Calculated properties

Within LDA, trigonal ZrHfS4 (#164) (uniaxial [1-100] strain of -2.4%, laterally clamped) is found to have a hole conductivity effective mass (directional harmonic mean) of 0.560 m0.